{"compound": "Au₅Zn₃", "space_group": "P4/mmm", "method": "DFT-LDA", "mean density of states in a window of roughly ±0.2 eV centred on E_F [states/eV per atom]": 0.234}